Computed values

Ir3Nb2Mg (P4/mmm) | PET-OMAD-S (machine-learned potential) | V/N: 15.4 Å³ per atom
InP (indium phosphide) (P4_2/mnm) | WC | computed min. direct gap: 0.630 eV [experiment: InP (F-43m): band gap = 1.35 eV (300 K)]
stannite HgCu2SiTe4, Nb_{Hg}, 1 in every 5 substituted | optB88-vdW (remark: doubtful: the moment doesn't fit the electron count, so bands are partly filled on this k-mesh) | total spin magnetic moment of the cell: 0.779 μB | largest on-site spin moment: 0.717 μB
Mn3RuS6 (R-3) | WC (remark: not the ground state; doubtful: the result may owe much to the strain of another method's geometry) | DOS near EF (about ±0.4 eV): 0.660 states/eV per atom | spin polarisation of the electronic states near the Fermi level: 20.20 % | largest on-site spin moment: 3.628 μB
PtSr2H6(1 1 0) slab (Cmce), 7.7-Å-thick slab | rev-vdW-DF2 | ionization potential: 4.20 eV
MoCu4 (I4/mmm), (110) surface, 3.6 Å film | HSE | workfunction: 4.47 eV
LuZn2 (Imma), (110) surface, 5.5 Å film | r²SCAN | mean nearest-neighbour (NN) spacing: 2.614 angstrom | film thickness measured between the outermost atomic centers: 4.769 angstrom | smallest interatomic separation: 2.488 angstrom
MnTiTe4 (P-3m1), neutral V_{Mn}, 24 atoms per supercell, pure elements as reference | r²SCAN+rVV10 | formation energy: 2.72 eV